First-principles data

| Formula | Case | Method | Remark | Energy of the initial state relative to the neutral site alone and a free H atom [eV] | Energy of the transition state relative to the neutral site alone and a free H atom [eV] | Energy of the final state relative to the neutral site alone and a free H atom [eV] |
|---|---|---|---|---|---|---|
| missing O atom near the interface of amorphous SiO2 with amorphous InGaZnO4, atomistic model 2 | 1.8 Å into the amorphous SiO2 from interface 1, total charge 0, reaction: Si-Si + a free H atom → Si• + H-Si, or a bridge of H | r2SCAN | one path at one site in one model; may include a change elsewhere in the stack; not checked against measurements | 0.02 | 0.09 | -2.52 |